Simulation summary

HSE06 gives orthorhombic SrPdMnSi2 (space group F222) a calculated VBM–CBM gap of 0.00 eV. HSE12s+SOC gives trigonal Rh3Hg2Sb (space group P-3m1) a mean atomic volume of 16.5 A^3/atom. BEEF-vdW gives rhombohedral ordered GaTe0.5Se0.5 (space group R-3m) (shear strain of +3% between the [11-20] and [1-100] directions) a density of states within about 0.2 eV of the Fermi energy of 0.474 states/eV per atom, a mean Fermi velocity ⟨vF⟩ of 8.087 10⁵ m/s, a total energy per atom referenced to zero strain of 1.537 meV per atom and a shear stress of 0.594 GPa. HISS gives orthorhombic VRh (space group Cmmm) ((100) in-plane biaxial strain of +4.5%, no out-of-plane cell relaxation) a density of states within about 0.2 eV of the Fermi energy of 0.295 states/eV per atom, a mean Fermi velocity ⟨vF⟩ of 2.454 10⁵ m/s, a total energy per atom referenced to zero strain of 94.59 meV per atom and a ⟨σ∥⟩ (tension positive) of 22.82 GPa. PBEsol predicts that tetragonal BaPdTe (space group I41md) has a lowest zone-centre optic mode frequency (negative when imaginary) of 47.38 cm⁻¹, an average lattice thermal conductivity at 300 K of 2.224 W/m·K, a lattice contribution to the thermal conductivity normal to the c axis at 300 K of 2.250 W/m·K, a c-axis lattice thermal conductivity at 300 K of 2.172 W/m·K and an average lattice thermal conductivity of the isotopically pure crystal at 300 K of 2.248 W/m·K. PBEsol gives Si2O3 (space group P21/c) an enthalpy of formation of -2.11 eV per atom. r2SCAN gives tetragonal TiNbWAl (space group I4/mmm) a density of states within about 0.4 eV of the Fermi energy of 0.558 states/eV per atom, a Γ-point frequency of the computational cell's topmost phonon branch of 341.5 cm⁻¹ and a formation energy referenced to the P4/mmm phases of Ti2WAl and Nb2WAl of -24.21 meV per atom. HSE12s gives tetragonal HfMo5Ga2 (space group P-4m2) (same cell size and shape as HfCr5Ga2) a calculated VBM–CBM gap of 0.00 eV.